Compound	Symmetry	Functional	Result
CrRu3Ga2	P4/mmm	DFT-r2SCAN	unscreened intraband plasma energy 4.92 eV; lowest of the three principal unscreened plasma energies 3.90 eV; lowest plasmon frequency 20.21 eV; solar absorptance αs (opaque) 41 %; luminous transmittance of a 10 nm thick film 20 %; width of the photon-energy range with hyperbolic dispersion 0.00 eV
As5 P1 Y6	C2/m, monoclinic	DFT-r2SCAN	unscreened intraband plasma energy 1.75 eV; lowest plasmon frequency 10.85 eV; solar absorptance αs (opaque) 63 %; luminous transmittance of a 10 nm thick film 40 %; width of the photon-energy range with hyperbolic dispersion 0.00 eV; mean interband ε″ (800–2500 nm) 5.8
Ag7 Sr1 Zn5	Imm2, orthorhombic	DFT-r2SCAN	unscreened intraband plasma energy 5.92 eV; lowest of the three principal unscreened plasma energies 5.73 eV; lowest plasmon frequency 7.75 eV; plasmonic quality factor −ε1/ε2 at 633 nm 1.7; solar absorptance αs (opaque) 20 %; luminous transmittance of a 10 nm thick film 31 %
HfTiNi2	R-3m	DFT-r2SCAN	unscreened intraband plasma energy 2.95 eV; lowest of the three principal unscreened plasma energies 2.65 eV; lowest plasmon frequency 15.35 eV; solar absorptance αs (opaque) 44 %; luminous transmittance of a 10 nm thick film 24 %; width of the photon-energy range with hyperbolic dispersion 0.00 eV
MnFe7	I4/mmm	DFT-r2SCAN	unscreened intraband plasma energy 5.21 eV; lowest plasmon frequency 7.00 eV; solar absorptance αs (opaque) 39 %; luminous transmittance of a 10 nm thick film 29 %; width of the photon-energy range with hyperbolic dispersion 0.00 eV; mean interband ε″ (800–2500 nm) 25
Ca4 Rh7 Sn6	Im-3m, cubic	DFT-r2SCAN	unscreened intraband plasma energy 2.87 eV; lowest plasmon frequency 14.15 eV; plasmonic quality factor −ε1/ε2 at 633 nm 0.03; solar absorptance αs (opaque) 42 %; luminous transmittance of a 10 nm thick film 24 %; mean interband ε″ (800–2500 nm) 42
Nb1 Si2 Ti2	P4/mbm, tetragonal	DFT-r2SCAN	unscreened intraband plasma energy 3.50 eV; lowest of the three principal unscreened plasma energies 3.29 eV; lowest plasmon frequency 19.16 eV; solar absorptance αs (opaque) 45 %; luminous transmittance of a 10 nm thick film 24 %; width of the photon-energy range with hyperbolic dispersion 0.00 eV
Ag1 Mg2 Pt1	Fm-3m, cubic	DFT-r2SCAN	unscreened intraband plasma energy 7.75 eV; lowest plasmon frequency 14.23 eV; plasmonic quality factor −ε1/ε2 at 633 nm 2.1; solar absorptance αs (opaque) 21 %; luminous transmittance of a 10 nm thick film 40 %; mean interband ε″ (800–2500 nm) 31
Ba1 Mg1 Zn2	Pnma, orthorhombic	DFT-r2SCAN	unscreened intraband plasma energy 2.92 eV; lowest of the three principal unscreened plasma energies 2.56 eV; lowest plasmon frequency 9.78 eV; plasmonic quality factor −ε1/ε2 at 633 nm 0.56; solar absorptance αs (opaque) 34 %; luminous transmittance of a 10 nm thick film 29 %
Ta2Ru5Ge	Pbam	DFT-r2SCAN	unscreened intraband plasma energy 3.18 eV; lowest of the three principal unscreened plasma energies 2.43 eV; solar absorptance αs (opaque) 44 %; luminous transmittance of a 10 nm thick film 16 %; width of the photon-energy range with hyperbolic dispersion 0.00 eV; mean interband ε″ (800–2500 nm) 37
SrYAu2Ge2	P-3m1	DFT-r2SCAN	unscreened intraband plasma energy 3.41 eV; lowest of the three principal unscreened plasma energies 1.52 eV; lowest plasmon frequency 12.55 eV; plasmonic quality factor −ε1/ε2 at 633 nm 0.48; solar absorptance αs (opaque) 46 %; luminous transmittance of a 10 nm thick film 38 %
Pt2HfGe	Cmcm	DFT-r2SCAN	unscreened intraband plasma energy 4.02 eV; lowest of the three principal unscreened plasma energies 2.57 eV; lowest plasmon frequency 17.59 eV; solar absorptance αs (opaque) 50 %; luminous transmittance of a 10 nm thick film 20 %; width of the photon-energy range with hyperbolic dispersion 0.25 eV